Computed values

Q: What does RPBE//rev-vdW-DF2 give for C₂H₅* → CH₃CH* + H* on the Si-terminated TaSi₂(101̄2) surface (remark: not checked against measurements)?
A: The energy change of the surface reaction, each species adsorbed on its own is 0.30 eV.